1. pristine (111) facet of Ir, ordered monolayer of the thiol C6H5F9S (R-SH → RS* + ½ H2, R = 1H,1H,2H,2H-perfluorohexyl): BEEF-vdW on rev-vdW-DF2 geometries (remark: not checked against measurements; a thicker slab probably binds a little more strongly; a small difference, which magnifies errors) reaction energy per additional molecule as coverage goes from 2.24 to 2.62 nm⁻² (negative if favourable) -2.5 eV, reaction energy per additional molecule as coverage goes from 2.62 to 3.14 nm⁻² (negative if favourable) -1.4 eV
2. bare GaN(10-10), ordered monolayer of the sulfonic acid C10H5F17O3S (R-SO3H → RSO3* + H*, R = 1H,1H,2H,2H-perfluorodecyl, H* on a surface anion): BEEF-vdW on rev-vdW-DF2 geometries (remark: not checked against measurements; a small difference, which magnifies errors) reaction energy per additional molecule as coverage goes from 2.03 to 2.43 nm⁻² (negative if favourable) -3.9 eV, reaction energy per additional molecule as coverage goes from 2.43 to 3.04 nm⁻² (negative if favourable) -5.4 eV
3. adsorbate-free rutile-type TiO2(110), ordered monolayer of the phosphonic acid C6H6F9O3P (R-PO(OH)2 → RPO3H* + H*, R = 1H,1H,2H,2H-perfluorohexyl, H* on a surface anion): optB88-vdW on rev-vdW-DF2 geometries (remark: not checked against measurements; sensitive to the slab's thickness; a small difference, which magnifies errors; at one density or more, protons moved, so the layer isn't quite the equation's product) reaction energy per additional molecule as coverage goes from 2.61 to 3.49 nm⁻² (negative if favourable) -1.9 eV